First-principles data

SrPd₂(100) [Fd3̄m] deposited on NaInS₂(101̄4) [R3̄m] by r2SCAN+rVV10 (remark: this method failed a lab check: work of separation) → work of separation 1.23 J/m²
vertical PtTeSe/HfNCl heterostructure of monolayers by r2SCAN+rVV10 → binding energy 13.0 meV/Å², spacing 3.45 Å, interface dipole 0.103 eV
Ta₂C(0001) [P3̄m1] deposited on ScGe(001) [Cmcm], coincidence cell 3 by r2SCAN+rVV10 → work of separation 3.53 J/m², shortest distance across 2.61 Å, contact potential 1.34 eV
BeSe(110) [F4̄3m] deposited on K₂Se(111) [Fm3̄m] by r2SCAN+rVV10 → work of separation 0.155 J/m², shortest distance across 3.27 Å, interface dipole 0.415 eV
SnTe(100) [Fm3̄m] deposited on CaMg₂N₂(0001) [P3̄m1] by r2SCAN+rVV10 → work of separation 0.792 J/m², shortest distance across 2.21 Å, interface dipole 1.55 eV
Y₂Ge₂O₇(001) [P4₃2₁2] deposited on AgInTe₂(001) [I4̄2d] by r2SCAN+rVV10 → shortest distance across 2.14 Å
junction between InAs₁₋ₓPₓ (x = 0.4375) and InₓGa₁₋ₓP (x = 0.9375) (substrate: InP(001)) by HSE06 + SOC → electron barrier from the first layer into the second 0.258 eV, hole barrier from the first layer into the second 0.340 eV, calculated first layer's gap 0.767 eV, calculated second layer's gap 1.36 eV
Hf(0001) [P6₃/mmc] deposited on SiGe(110) [F4̄3m] by r2SCAN+rVV10 (remark: this method failed a lab check: work of separation) → work of separation 3.49 J/m²